Simulation summary

| Formula | Case | Theory | Smallest bonded Cu–Cu distance [Å] | Maximum Cu–Cu bond length [Å] | r(Cu_surf–O_ads) [Å] |
|---|---|---|---|---|---|
| bare Cu(100) | surface Cu atom (bonded to 8 Cu, and to O of the adsorbate; 0.1 Å above the adsorbate-free surface's top heavy atom; one of 4 alike) beside adsorbed atomic O, coverage 0.99 per nm² | r²SCAN+rVV10 | 2.48 | 2.61 | 1.96 |